Computed values

According to DFT-r2SCAN, Ru2O5 [C2/m] (at 300 K) has a third-order anharmonic force in classically sampled thermal configurations as a percent of the harmonic force of 15, a percentage of the inverse lifetime of heat-carrying phonons due to four-phonon collisions of 5 and a tunnelling contribution as a percentage of thermal conductivity of 1.
According to DFT-r2SCAN, Cu2Y2O5 [No. 62] (600 K) has a third-order anharmonic force in classically sampled thermal configurations as a percent of the harmonic force of 26, a percentage of the inverse lifetime of heat-carrying phonons due to four-phonon collisions of 8 and a tunnelling contribution as a percentage of thermal conductivity of 17.
According to r2SCAN+rVV10, Ga2Mg2Se5 [No. 164] (300 K) has a third-order anharmonic force in classically sampled thermal configurations as a percent of the harmonic force of 20, a percentage of the inverse lifetime of heat-carrying phonons due to four-phonon collisions of 8 and a tunnelling contribution as a percentage of thermal conductivity of 2.
At the DFT-r2SCAN level, GdO2 [No. 12] (600 K) shows a third-order anharmonic force in classically sampled thermal configurations as a percent of the harmonic force of 25, a percentage of the inverse lifetime of heat-carrying phonons due to four-phonon collisions of 10 and a tunnelling contribution as a percentage of thermal conductivity of 6.
At the r2SCAN+rVV10 level, In4CdP4Se [No. 160] (300 K) shows a third-order anharmonic force in classically sampled thermal configurations as a percent of the harmonic force of 18, a percentage of the inverse lifetime of heat-carrying phonons due to four-phonon collisions of 23 and a tunnelling contribution as a percentage of thermal conductivity of 1.
According to DFT-r2SCAN, Li4Be3P3O12Br sodalite (600 K) has a third-order anharmonic force in classically sampled thermal configurations as a percent of the harmonic force of 20, a percentage of the inverse lifetime of heat-carrying phonons due to four-phonon collisions of 10 and a tunnelling contribution as a percentage of thermal conductivity of 17.
According to r2SCAN+U, SnMn2CaO6 [No. 146] (600 K) has a third-order anharmonic force in classically sampled thermal configurations as a percent of the harmonic force of 22, a percentage of the inverse lifetime of heat-carrying phonons due to four-phonon collisions of 8 and a tunnelling contribution as a percentage of thermal conductivity of 13.
At the DFT-r2SCAN level, Mg2SrP2 [No. 164] (300 K) shows a third-order anharmonic force in classically sampled thermal configurations as a percent of the harmonic force of 17, a percentage of the inverse lifetime of heat-carrying phonons due to four-phonon collisions of 4 and a tunnelling contribution as a percentage of thermal conductivity of 1.